- corundum (alumina), Ge_Al-Ca_Al, charge +2, spin 1, about C1 symmetry, nucleus: Ca with 6 O at 2.07 to 2.35 Å, part of the defect, 4.13 Å from the atom with the most spin: r²SCAN on HSE06 geometries quadrupole coupling constant e²qQ/h of ⁴³Ca 4.20 MHz, spin density integrated over the atom's Voronoi cell 0.029 electrons